| Crystal | Symmetry | Theory | Result |
|---|---|---|---|
| La2Mg3Pd2Al | Cm | r²SCAN | DOS at the Fermi level 0.47 per eV per atom |
| Ti4Pt2O | Fd-3m | r²SCAN | magnetization 0.11 T; spin polarization ratio at the Fermi level 82 % |